Simulation summary

When a C atom (in a molecule with no bond to the surface; bonded to 2 O and C) of intact adsorbed CF3COOH on (101) face of alpha-cristobalite SiO2 with 2.4 O-bound trimethylsilyl groups and 2.4 OH groups per square nanometre (surface coverage 0.61 nm⁻²) is calculated with r2SCAN on r2SCAN+rVV10 geometries (remark: one of several forms of this termination; at best metastable, as a reacted form is lower; less sure, as electrons probably drifted into a level that the hole pulls down), the Bader charge of C with the core hole (hole charge included) is 0.56 e and the extra electrons in the adsorbate's Bader volumes with the core hole relative to the ground state (overestimate of charge transfer) is 0.26.